{"compound": "free-standing Hf0.5Zr0.5O2 slab (parent phase: monoclinic P21/c, orientation: (110), cation layers: 7)", "system": "Hf and Zr alternating from plane to plane, clean and uncapped", "method": "r2SCAN+rVV10", "remark": "not checked against measurements", "effective CN in cation plane 7, counted from the surface of higher vacuum energy": 5.3}